Calculated properties

Task: estimate the DFT-PBEsol result for a thin (001)-oriented layer of Pt4NiCu4 (thickness: approx. 7 Å, indexing: ordered cell, substitution: Ag for outermost Cu).
Answer: WF 5.05 eV

Q: What does TM give for Cs2CuMnI3Cl3 [#42] (remark: doubtful: it includes the strain energy of another functional's geometry)?
A: The formation energy from the elements is -1.23 eV atom⁻¹.

Q: What does DFT-r2SCAN give for Nb3Rh7 [#12]?
A: The minimum distance between any two atoms is 2.643 Å.

Q: What does SevenNet-0 (machine-learned potential) give for CaMg3Nb2N6 [#1]?
A: The Hill-averaged shear modulus GH is 51.45 GPa, the VRH Young's modulus is 136.4 GPa, the ω_max(Γ) of the simulation cell is 745.9 cm^-1, the mixing energy relative to Ca2NbN3 and Mg2NbN3 in the C2/c structure is 29.27 meV/atom, the isotropic Poisson ratio (VRH) is 0.326 and the polycrystalline longitudinal elastic wave velocity vl is 7.109 km/s.

Task: estimate the r2SCAN+rVV10 result for a sheet of Sn4Ge4Se5Te3 [Pm] (2 layers) (remark: doubtful: the cells may differ in a second way, such as a distortion that only some of them made, so their differences needn't come from the stated change).
Answer: direction-averaged hole mass mh (harmonic mean) 0.212 m_e

Task: estimate the SevenNet-0+D3(BJ) (machine-learned potential) result for Cl substituting for Si in C40 CrSi2 [P6222] (1 in 18) (remark: doubtful).
Answer: energy of substitution 2.85 eV

Q: What does DFT-PBEsol give for the (101) surface of α-cristobalite GeO2 [P41212] (8.2 Å film)?
A: The calculated band gap is 3.27 eV.
When bulk GeO2 (rutile, P42/mnm) is measured, the band gap is 4.68 eV.

Task: estimate the DFT-HSE06 result for Cs2ZnSnTe3Se [#8].
Answer: mean separation ⟨d⟩ between tellurium and its 2 closest neighbors 2.751 Å and mean separation ⟨d⟩ between selenium and its 2 closest neighbors 2.553 Å

Q: What does DFT-PBEsol give for the TaMoN (101) surface [#129] (11.4 Å thick) (remark: doubtful)?
A: The DOS near EF (about ±0.2 eV) is 0.515 states/eV per atom.

Task: estimate the DFT-r2SCAN result for K2BeGeCl6 [#146].
Answer: incompressibility 9 GPa

Q: What does DFT-r2SCAN give for neutral Rh_{Ti} in Ti2Rh9Zn [#123] (supercell size: 48 atoms, reference: pure elements)?
A: The formation energy is 2.65 eV.

Task: estimate the DD-RSH-CAM result for neutral V_{Y} in YSeF [#129] (24-site supercell).
Answer: calculated HOMO-LUMO energy gap ΔEHL 0.000 eV

Q: What does DFT-r2SCAN give for neutral Co_{Li} in LiZrCoGe [#216] (32-site supercell)?
A: The average outward displacement of the defect's nearest neighbors is -0.001 Å and the maximum host-atom displacement is 0.015 Å.

Q: What does HSEsol give for MgTl2SiTe4 [I-42m]?
A: The calculated band gap is 1.07 eV.

Task: estimate the DFT-HSE06 result for the BaIn2Te4 (101) surface [#125] (10.9 Å thick).
Answer: calculated band gap 1.81 eV

Task: estimate the DFT-PBEsol result for Ag2GaBS4 [#82].
Answer: lowest zone-center optical phonon frequency (negative if imaginary) 33.05 cm^-1

Q: What does DFT-PBEsol give for Ta2Mo3 [R-3m]?
A: The formation energy from the elements is -0.17 eV atom⁻¹.

Q: What does DFT-HSE06 give for the (110) surface of HfTi2AlN [Cmcm] (11.9 Å film)?
A: The WF is 3.38 eV.

Q: What does BEEF-vdW give for the MgScGa (001) surface [#62] (4.1 Å thick)?
A: The calculated band gap is 0.00 eV.

Q: What does DFT-HSE06 give for neutral V_{O} in Zr4CO [#30] (supercell size: 24 atoms, reference: pure elements) (remark: doubtful: it includes the strain energy of another functional's geometry)?
A: The formation energy is 5.73 eV.

Task: estimate the DFT-r2SCAN result for V substituting for Nb in NbMnFeAl [F-43m] (1 in 8) (remark: doubtful).
Answer: DOS near EF (about ±0.4 eV) 0.566 states/eV per atom, spin polarization around the Fermi energy -18.74 %, M_tot per cell 39.5 μ_B and maximum atom-resolved spin moment 3.509 μ_B

Q: What does DFT-HSE06 give for Fe_{Cu} (site 1 of 2) in AgCu6In [#187] (substituted fraction x = 1/18)?
A: The DOS near EF (about ±0.4 eV) is 0.218 states/eV per atom, the spin polarization around the Fermi energy is -9.87 %, the M_tot per cell is 3.36 μ_B and the maximum atom-resolved spin moment is 3.354 μ_B.

Q: What does DFT-HSE06 give for the Zr5C4N (001) surface [#71] (16.4 Å thick) (remark: doubtful)?
A: The WF is 3.09 eV.

Task: estimate the DD-RSH-CAM result for LiAlSiGeO6 [#3].
Answer: calculated band gap 9.11 eV

Q: What does DFT (LDA) give for neutral V_{In} (site 3 of 4) in ScIn4GaN6 [#8] (36-site supercell)?
A: The M_tot per cell is 3 μ_B and the maximum atom-resolved spin moment is 0.786 μ_B.

Task: estimate the DFT-PBEsol result for Sr substituting for Ca (7-fold site) in CaGe2 [P-3m1] (1 in 12).
Answer: DOS near EF (about ±0.4 eV) 0.229 states/eV per atom

Task: estimate the SCAN+rVV10 result for Pb_{Li} in zinc-blende LiCl (substituted fraction x = 1/27) (remark: doubtful: it includes the strain energy of another functional's geometry).
Answer: energy of substitution 5.14 eV

Q: What does DFT-r2SCAN give for Zr3NiCu2Al3 [P-62m]?
A: The lattice parameter a is 6.522 Å, the c lattice constant is 3.973 Å, the ρ is 6.132 g/cc, the average nearest-neighbor distance ⟨dNN⟩ is 2.571 Å and the minimum distance between any two atoms is 2.521 Å.

Q: What does DFT-HSE06 give for Hf_{Sn} in stannite-type Cu2ZnSnS4 (substituted fraction x = 1/4)?
A: The energy of substitution is -2.90 eV.

Q: What does r2SCAN+rVV10 give for Ni5Si3 [#193]?
A: The DOS near EF (about ±0.4 eV) is 0.350 states/eV per atom.

Q: What does MN12-SX give for MgCu2SiSe4 [Pmn21]?
A: The calculated largest spacing between adjacent energy levels near the Fermi level is 2.214 eV and the calculated HOMO-LUMO energy gap ΔEHL is 2.214 eV.

Task: estimate the optB86b-vdW result for the YS2 (001) surface [#14] (11.6 Å thick).
Answer: IP 5.47 eV